Computed values

crystal; case; functional; remark; result
amorphous SiO2 with 4.1 OH per nm²; "reaction O-[C5H13O2Si]* + MoO2Cl2 → O-MoOCl2(O[C5H13O2Si])* at a full inhibitor layer of trimethoxy(propyl)silane (bound by Si(nPr)(OMe)3 + H* → SiC5H13O2* + CH4O; 2.8 per nm²), 1.45 nm² cell, gas at 10 Pa"; transition-state theory on r2SCAN+rVV10; "not checked against measurements; one patch of a glass that a learned potential made; the product can fall back, so it assumes a further step that takes 1 s; the slab has a lower form; with estimated vibrations"; "log10 of the net rate per site in s⁻¹ at 250 °C, ignoring competing reactions -11.8; log10 of the net rate per site in s⁻¹ at 400 °C, ignoring competing reactions -12.4; log10 of the net rate per site in s⁻¹ at 550 °C, ignoring competing reactions -12.8"
a-Si3N4 slab terminated by NH2 (4.3 nm⁻²) and NH (4.3 nm⁻²); "reaction [C11H19O2]* + RuO4 → [C11H19O2]O2RuO2* at a full inhibitor layer of 2,2,6,6-tetramethyl-3,5-heptanedione (enol) (bound by Hthd + NH2* → C11H19O2* + NH3; 1.7 per nm²), lateral cell area 1.16 nm², under 10 Pa of gas"; transition-state theory on optB88-vdW//r2SCAN+rVV10; "not checked against measurements; its edge-sharing tetrahedra may be unusually reactive; its electronic state is in doubt; one patch of a glass that a learned potential made; the product can fall back, so it assumes a further step that takes 1 s; the slab has a lower form; with estimated vibrations"; "log10 of the net rate per site in s⁻¹ at 150 °C, ignoring competing reactions -7.7; log10 of the net rate per site in s⁻¹ at 250 °C, ignoring competing reactions -8.8; log10 of the net rate per site in s⁻¹ at 350 °C, ignoring competing reactions -9.5"